{"formula": "IrRb₂Cl₄F₂", "sg": "C2/m", "xc": "r2SCAN+rVV10", "formation energy per atom [eV/atom]": -1.80}
{"formula": "AgZn3", "sg": "Pmm2", "xc": "r²SCAN", "formation energy per atom [eV/atom]": -0.03, "measured": "AgZn3 (P63/mmc): formation enthalpy = -21.8 kJ/mol (298 K)"}
{"formula": "Y-Sc-Al compound YSc₂Al₂", "sg": "Cmcm", "xc": "r²SCAN", "formation energy per atom [eV/atom]": -0.36}
{"formula": "potassium terbium dysprosium oxide K₃TbDy₂O₆", "sg": "C2/m", "xc": "r²SCAN", "formation energy per atom [eV/atom]": -3.03}
{"formula": "FeCu₃La₂Sr₂O₁₀", "sg": "Pbam", "xc": "r2SCAN+U", "formation energy per atom [eV/atom]": -2.31}
{"formula": "Ca₄SbAsN", "sg": "Cmcm", "xc": "r2SCAN+rVV10", "formation energy per atom [eV/atom]": -1.22}
{"formula": "Zn₂Co₆CN", "sg": "P4/mmm", "xc": "r²SCAN", "formation energy per atom [eV/atom]": 0.03}
{"formula": "Eu₂O₂Cl", "sg": "P3̄m1", "xc": "r²SCAN", "formation energy per atom [eV/atom]": -3.18}
{"formula": "Sr2RhRuO6", "sg": "C2/m", "xc": "r²SCAN", "formation energy per atom [eV/atom]": -1.98}
{"formula": "C₂₀H₂₆CuN₄O₈", "sg": "P1̄", "xc": "r2SCAN+rVV10", "formation energy per atom [eV/atom]": -0.28}
{"formula": "chromium nickel antimonide CrNi₁₅Sb₄", "sg": "P4/mmm", "xc": "r²SCAN", "formation energy per atom [eV/atom]": -0.06}
{"formula": "platinum tin antimonide Pt₂SnSb", "sg": "Pmma", "xc": "r²SCAN", "formation energy per atom [eV/atom]": -0.52}
{"formula": "Ca6Zn5Ga", "sg": "Cmmm", "xc": "r²SCAN", "formation energy per atom [eV/atom]": -0.28}
{"formula": "silver magnesium selenide AgMgSe₂", "sg": "P4/mmm", "xc": "r²SCAN", "formation energy per atom [eV/atom]": -0.76}
{"formula": "Y-Co-Al compound YCo₂Al₃", "sg": "Cmcm", "xc": "r²SCAN", "formation energy per atom [eV/atom]": -0.44}
{"formula": "yttrium zinc germanide YZn₂Ge", "sg": "P4/mmm", "xc": "r²SCAN", "formation energy per atom [eV/atom]": -0.42}
{"formula": "Y-Au-Zn compound Y₃Au₂Zn", "sg": "P4/mmm", "xc": "r²SCAN", "formation energy per atom [eV/atom]": -0.75}
{"formula": "La4NiRu2", "sg": "Fdd2", "xc": "r²SCAN", "formation energy per atom [eV/atom]": -0.22}
{"formula": "La2Ni4CuGe3", "sg": "P-4m2", "xc": "r²SCAN", "formation energy per atom [eV/atom]": -0.59}
{"formula": "thallium osmium fluoride Tl₃OsF₈", "sg": "P6₃mc", "xc": "r²SCAN", "formation energy per atom [eV/atom]": -1.99}
{"formula": "lithium plutonium titanium sulfide Li₃PuTi₂S₆", "sg": "C2/m", "xc": "r²SCAN", "formation energy per atom [eV/atom]": -1.69}
{"formula": "yttrium telluride Y₅Te", "sg": "P4/mmm", "xc": "r²SCAN", "formation energy per atom [eV/atom]": -0.42}
{"formula": "nickel palladium nitride Ni₃PdN", "sg": "Cmmm", "xc": "r²SCAN", "formation energy per atom [eV/atom]": 0.03}
{"formula": "Rb2TlTiI6", "sg": "P-1", "xc": "r2SCAN+U+rVV10", "formation energy per atom [eV/atom]": -1.18}
{"formula": "Cr₂OSe", "sg": "P2₁/m", "xc": "r²SCAN", "formation energy per atom [eV/atom]": -1.21}
{"formula": "FeIr3Ga2", "sg": "P4/mmm", "xc": "r²SCAN", "formation energy per atom [eV/atom]": -0.36}
{"formula": "CoBi₂SbO₈", "sg": "Cmmm", "xc": "r2SCAN+U", "formation energy per atom [eV/atom]": -1.27}
{"formula": "CrB-type RuTh", "xc": "r²SCAN", "formation energy per atom [eV/atom]": -0.54, "measured": "formation enthalpy = -121.8 kJ/mol (orthorhombic, 298 K)"}
{"formula": "strontium scandium ruthenium oxide Sr₃ScRu₂O₉", "sg": "P2₁/c", "xc": "r²SCAN", "formation energy per atom [eV/atom]": -2.53}
{"formula": "Y-Pd-Zn compound YPd₄Zn₈", "sg": "I4/mmm", "xc": "r²SCAN", "formation energy per atom [eV/atom]": -0.47}
{"formula": "Na9LuSi4S12", "sg": "C2", "xc": "r²SCAN", "formation energy per atom [eV/atom]": -1.34}
{"formula": "EuAgSb", "sg": "P63/mmc", "xc": "r2SCAN+rVV10", "formation energy per atom [eV/atom]": -0.86}